When NaTaB2O6 in #147 is calculated with HSE06 (remark: without LO-TO splitting), the highest zone-center phonon frequency is 1249 cm⁻¹.
We ran r2SCAN on LiNbTe2 in P63/mmc (remark: without LO-TO splitting) and found that its highest zone-center phonon frequency is 333 cm⁻¹.
We ran r2SCAN on ThSe2 in #62 (remark: without LO-TO splitting) and found that its highest zone-center phonon frequency is 201 cm⁻¹.
We ran r2SCAN+rVV10 on BeNaP in #194 (remark: without LO-TO splitting) and found that its highest zone-center phonon frequency is 657 cm⁻¹.
When HfLiF5 in #82 is calculated with r2SCAN (remark: without LO-TO splitting), the highest zone-center phonon frequency is 625 cm⁻¹.
When LiNa2PS4 in #121 is calculated with r2SCAN+rVV10 (remark: without LO-TO splitting), the highest zone-center phonon frequency is 537 cm⁻¹.
We ran r2SCAN+rVV10 on LiCsCl2 in #129 (remark: without LO-TO splitting) and found that its highest zone-center phonon frequency is 386 cm⁻¹.
We ran HSE06 on PbO in #129 (remark: without LO-TO splitting) and found that its highest zone-center phonon frequency is 429 cm⁻¹.
We ran r2SCAN+rVV10 on K2SbF5 in Cmcm (remark: without LO-TO splitting) and found that its highest zone-center phonon frequency is 558 cm⁻¹.
We ran r2SCAN+rVV10 on SnAu2Br6 in #70 (remark: without LO-TO splitting) and found that its highest zone-center phonon frequency is 267 cm⁻¹.
When HfOF2 in #152 is calculated with r2SCAN (remark: without LO-TO splitting), the highest zone-center phonon frequency is 905 cm⁻¹.
We ran r2SCAN on KI5O12 in #5 (remark: without LO-TO splitting) and found that its highest zone-center phonon frequency is 818 cm⁻¹.
When TiPdCa2O6 in #11 is calculated with r2SCAN (remark: without LO-TO splitting), the highest zone-center phonon frequency is 764 cm⁻¹.
We ran r2SCAN on beta2-ThNa2F6 (remark: without LO-TO splitting) and found that its highest zone-center phonon frequency is 459 cm⁻¹.
When orthorhombic PbCl2 is calculated with r2SCAN+rVV10 (remark: without LO-TO splitting), the highest zone-center phonon frequency is 226 cm⁻¹.
When Re2SrO8 in #14 is calculated with r2SCAN (remark: without LO-TO splitting), the highest zone-center phonon frequency is 1029 cm⁻¹.
We ran r2SCAN+D4 on Li2IBr in #166 (remark: without LO-TO splitting) and found that its highest zone-center phonon frequency is 332 cm⁻¹.
We ran r2SCAN on RbBO2 in #166 (remark: without LO-TO splitting) and found that its highest zone-center phonon frequency is 1994 cm⁻¹.
We ran HSE06 on TlIF4 in #140 (remark: without LO-TO splitting) and found that its highest zone-center phonon frequency is 513 cm⁻¹.
We ran r2SCAN on CeZr2N4 in R-3m (remark: without LO-TO splitting) and found that its highest zone-center phonon frequency is 615 cm⁻¹.
We ran r2SCAN on poyarkovite (Hg3OCl) (remark: without LO-TO splitting) and found that its highest zone-center phonon frequency is 519 cm⁻¹.
When Ga2(CN2)3 in R-3c is calculated with r2SCAN (remark: without LO-TO splitting), the highest zone-center phonon frequency is 2275 cm⁻¹.
When Cs2KYF6 in Fm-3m is calculated with HSE06 (remark: without LO-TO splitting), the highest zone-center phonon frequency is 478 cm⁻¹.
We ran HSE06 on Ac2MgHfO6 in P21/c (remark: without LO-TO splitting) and found that its highest zone-center phonon frequency is 782 cm⁻¹.
We ran r2SCAN on ThGeWO7 in #160 (remark: without LO-TO splitting) and found that its highest zone-center phonon frequency is 1024 cm⁻¹.
We ran r2SCAN on Al2BaSi2O8 in #14 (remark: without LO-TO splitting) and found that its highest zone-center phonon frequency is 1092 cm⁻¹.
We ran r2SCAN on SnTiBa2O6 in #225 (remark: without LO-TO splitting) and found that its highest zone-center phonon frequency is 755 cm⁻¹.
When NiGeS in #9 is calculated with r2SCAN (remark: without LO-TO splitting), the highest zone-center phonon frequency is 395 cm⁻¹.
When Pb2ScF7 in Immm is calculated with r2SCAN (remark: without LO-TO splitting), the highest zone-center phonon frequency is 459 cm⁻¹.
When BeBrCl in Cmmm is calculated with r2SCAN+rVV10 (remark: without LO-TO splitting), the highest zone-center phonon frequency is 604 cm⁻¹.
We ran r2SCAN+rVV10 on CuYTe2 in #156 (remark: without LO-TO splitting) and found that its highest zone-center phonon frequency is 187 cm⁻¹.
We ran r2SCAN+rVV10 on CaSrIBr3 in #14 (remark: without LO-TO splitting) and found that its highest zone-center phonon frequency is 199 cm⁻¹.